Calculated properties

Within DFT (r2SCAN), a sheet of Bi2PV3C6 (remark: doubtful: it includes the strain energy of another functional's geometry) is found to have a ΔE_mix vs. isostructural 2D BiVC2 and 2D PVC2 of -81.39 meV atom⁻¹.